{"compound": "HfZnO3", "space_group": "R-3, no. 148", "method": "DFT (r2SCAN)", "formation energy [eV per atom]": -2.82}
{"compound": "G-phase Ni16Ti6Ge7", "method": "DFT (r2SCAN)", "formation energy [eV per atom]": -0.50}